Computed values

formula & space group & system & method & remark & result \\
\hline
reaction NbH3Cp2(g) + 43/12 SiH2I2(g) → NbSi2(s) + 19/12 SiI4(g) + 10/3 CH3CCH(g) + 3 H2(g) + 5/6 HI(g) & - & - & rev-vdW-DF2 & this method missed its lab check, putting depositions too far uphill & ΔE$_{rxn}$ (electronic) 3.85 eV; free energy change of the reaction at 200 °C, 1 bar of each gas 0.93 eV; free energy change of the reaction at 300 °C, 1 bar of each gas 0.34 eV; free energy change of the reaction at 400 °C, 1 bar of each gas -0.24 eV \\
O vacancy holding two H in amorphous Ga-Zn oxide (Ga:Zn = 1:1) & - & average over sites & DD-PBE0 + transition-state theory with r2SCAN prefactors & a learned potential made the glass; not checked against measurements & base-10 logarithm of the transition-state-theory rate (per second) of the lowest-barrier H hop between metal neighbors, q = 0, 100 °C -0.5; base-10 logarithm of the transition-state-theory rate (per second) of the lowest-barrier H hop between metal neighbors, q = 0, 250 °C 3.5; base-10 logarithm of the transition-state-theory rate (per second) of the lowest-barrier H hop between metal neighbors, q = 0, 400 °C 5.7 \\
cleavage of free AsH$_{2}$(CF$_{3}$)⁺ into AsH(CF$_{3}$) and H with the charge retained on the H fragment & - & - & ωB97M-V//ωB97X-D3(BJ) & not checked against measurements & energy of dissociation at 0 K 6.50 eV \\
gas-phase dissociative ionization e⁻ + InBr3(py) → InBr2(py)⁺ + Br + 2 e⁻ & - & py: pyridine & B2GP-PLYP-D3(BJ)//ωB97X-D3(BJ) & not checked against measurements & thermochemical onset at 0 K 9.78 eV \\
Pca2₁ HfO$_{2}$ with 3.12% Be on cation sites, compensated by vacancies on 1.56% of O sites & - & (001) epitaxial film, -2% biaxial strain, alloy modeled by one Hf$_{31}$BeO$_{63}$ SQS & r2SCAN+rVV10 & not checked against measurements & unit-cell edge length a 5.127 Å; b lattice parameter 4.932 Å; unit-cell parameter c 5.101 Å \\
aqueous conversion of [CrCl(OH)3(H2O)2]⁻ (octahedral, quartet) to [CrCl(OH)3(H2O)]⁻ (square pyramidal, quartet) & - & liquid water as the balancing species & LC-ωPBE-D3(BJ)/SMD//B3LYP-D4 with no outer waters & not checked against measurements & Gibbs energy change under standard-state conditions at 25 °C 13.6 kJ mol⁻¹ \\
water attack on cluster-modeled HfO$_{2}$ (Hf(OH)$_{2}$F-OHf(OH)$_{3}$) with Hf-O bond rupture in aqueous solution & - & 3 extra explicit H2O, pure water, hydrolysis reaction & r2SCAN-D4/SMD//B3LYP-D4 & this method missed its lab check; the metal has fewer neighbors than in many solids, so may react far more easily than its film; the metal may hold too few waters; ωB97M-V's barriers on metals are below measured ones; forms with a further bridge, which can be much lower, were left out & Gibbs energy of activation at 25 °C taken as the largest increase from the reactants or any preceding minimum 51.4 kJ mol⁻¹; log10(k$_{Eyring}$/s⁻¹) per bond at 25 °C in pure water 3.8 \\
step in which adsorbed CHCHC(O)CHCCHC and adsorbed O react to give adsorbed CCHC(O)CHCCHC and adsorbed OH on Ru(0001) & - & - & harmonic transition-state theory on RPBE//rev-vdW-DF2 & - & log10 of the forward reaction rate per site in s⁻¹ at unit coverages and 200 °C -0.9; log10 of the forward reaction rate per site in s⁻¹ at unit coverages and 300 °C 1.6; log10 of the forward reaction rate per site in s⁻¹ at unit coverages and 400 °C 3.4; common logarithm of the rate constant of the back reaction in s⁻¹ per site, at 300 °C and unit coverages 4.1 \\
amorphous oxide with a metal composition of In:Ga:Zn = 1:1:2 & - & Zn atom (bonded to 3 O; to 4 O without the defect; 1.76 Å from the defect) at an O vacancy (charge 0; the missing O was bonded to 1 In and 3 Zn; nearest metals In at 1.6 Å, Zn at 1.8 Å, Zn at 2.3 Å, Zn at 2.4 Å and Ga at 3.6 Å) & r²SCAN & such values missed their lab check; a learned potential made the glass & QCC C_Q for Zn-67 31.8 MHz; η$_{Q}$ 0.38 \\
surface-hydroxylated m-HfO$_{2}$($\bar{1}$11) (2.3 OH_t and 2.3 OH_br per nm²) & - & Cl atom (in Cl2Hf; bonded to Hf) of the adsorbed product of the step O-H* + O-HfCl3* → (O)2HfCl2* + HCl (earlier: HfCl4 binds at O-H and loses Cl as HCl), at a coverage of 0.76/nm² & HSE06 ΔSCF on r2SCAN+rVV10 geometries & not checked against measurements; the product may have lower forms & Cl 2p3/2 binding energy shift relative to Cl bonded to Hf in gas-phase HfCl$_{4}$ -1.85 eV \\
amorphous oxide with a metal composition of In:Ga:Zn = 2:1:1 & - & Zn atom (bonded to 5 O at 1.97 to 2.09 Å), non-defective cell, melt-quench realization 4 & r2SCAN with semicore states & such values missed their lab check; a learned potential made the glass & QCC C_Q for Zn-67 21.9 MHz \\
amorphous Al$_{2}$O$_{3}$ with a surface OH density of 7.2 nm⁻² & - & band of the O-H stretch of OH bonded to Al (one mode per cell) at the reacting site before the step O-H* + SiMe3(NMe2) → O-SiMe3* + HNMe2, cell area 1.1 nm² & r2SCAN+rVV10 & one small patch, and a learned potential made the glass & d$_{avg}$ of the bonds involved in the stretching mode 0.956 Å; longitudinal interatomic force constant (Cartesian IFC) of the bond 52.2 eV/Å² \\
amorphous Si$_{3}$N$_{4}$ surface with 4.3 NH$_{2}$ nm⁻² and 4.3 NH nm⁻² & - & imidazole adsorbed, 1.16 nm² supercell & transition-state theory on optB88-vdW//r2SCAN+rVV10 & not checked against measurements; one patch of a glass that a learned potential made; the slab has a lower form & Arrhenius activation energy for molecular desorption (250 °C) 0.88 eV; log10 of the rate constant for non-dissociative desorption in s⁻¹ at 150 °C 6.6; log10 of the rate constant for non-dissociative desorption in s⁻¹ at 250 °C 8.7; log10 of the rate constant for non-dissociative desorption in s⁻¹ at 350 °C 10.0; log10 of the rate constant for non-dissociative desorption in s⁻¹ at 450 °C 11.0 \\
α-cristobalite SiO2(101) with 4.9 Si-H per nm² & - & etch step (*O)3SiH + HF(g) + NH3(g) → (*O)3SiF + H2(g) + NH3(g) (HF replacing H, with NH3 as the proton's relay), 1.63 nm² surface cell & HSE06-D3(BJ)//r2SCAN+rVV10 & r2SCAN+rVV10 missed its lab check on barriers; a higher saddle may lie on the way; the saddle covers only a later part of the step; the saddle covers only part of the step & backward activation energy E$_{a}$,b (adsorbed products as reference) 1.44 eV \\
zinc-blende AlP & F-43m & Sn on Al's site, with the pure elements as reservoirs & HSE & not checked against measurements & defect formation energy E^f for a mid-gap Fermi level 1.33 eV; most stable charge state with the Fermi level at midgap 1 e; formation energy E$_{f}$ of the defect with charge +1 for a Fermi level at the top of the valence band 0.19 eV \\
gas-phase reaction CH3N(CH3)CHCHN(CH3)CH3 → 2 CH3N(CH)CH3 & - & - & RPBE//PBE0-D3(BJ) & not checked against measurements & ΔH$_{r}$(T = 298 K) 326.8 kJ mol⁻¹ \\